Calculated properties

formula & space group & case & method & remark & net magnetization [μ_B/atom] \\
\hline
RhPtNi$_{2}$ & I$\bar{4}$m2 & (100)-oriented surface, film thickness 3.6 Å & optB88-vdW & - & 0.67 \\
Mn$_{2}$AuC & R$\bar{3}$m & (11$\bar{2}$0)-oriented surface, film thickness 7.2 Å & HSE03 & - & 1.66 \\
dihafnium silicide & - & (10-10) film, ~12 Å thick, outermost Hf replaced by Ti & r2SCAN & - & 0.20 \\
Ni$_{6}$Co$_{3}$Cu$_{2}$Al & Immm & - & BLYP & - & 0.59 \\
IrCoGa$_{2}$ & P4/mmm & - & LDA & - & 0.00 \\
RaMnSbF & P4/nmm & (100)-oriented surface, film thickness 4.5 Å & r2SCAN & not the ground state & 1.00 \\
NbCo & P6$_{3}$/mmc & (10$\bar{1}$0)-oriented surface, film thickness 4.3 Å & HSE06 & - & 0.97 \\
CsFeGaF$_{6}$ & P312 & (11$\bar{2}$0)-oriented surface, film thickness 8.1 Å & LDA & - & 0.44 \\
Mn$_{2}$FeCo & I$\bar{4}$m2 & (100)-oriented surface, film thickness 3.5 Å & HSE06 & - & 3.34 \\
VZnGa$_{2}$ & I$\bar{4}$m2 & (100)-oriented surface, film thickness 9.1 Å & PBEsol & - & 0.13 \\
Mn2Fe4Ni & Imm2 & - & PBEsol & doubtful: it relaxed to a cell whose proportions differ from the given one's by over 8% & 0.51 \\
VSnO$_{2}$ & R$\bar{3}$m & (11$\bar{2}$0)-oriented surface, film thickness 9.1 Å & r2SCAN & - & 0.44 \\
BaDy$_{2}$NiO$_{5}$ & Immm & (100)-oriented surface, film thickness 7.5 Å & PBEsol & doubtful & 1.22 \\
Fe$_{2}$Ni$_{3}$Cu & P4/mmm & (101)-oriented surface, film thickness 12.1 Å & r2SCAN+rVV10 & - & 1.30 \\
Li$_{2}$RuBr$_{6}$ & P$\bar{3}$1m & sheet, 1 layer thick & LDA & - & 0.22 \\
KVF$_{2}$Cl$_{2}$ & P4/mmm & - & N12 & - & 0.33 \\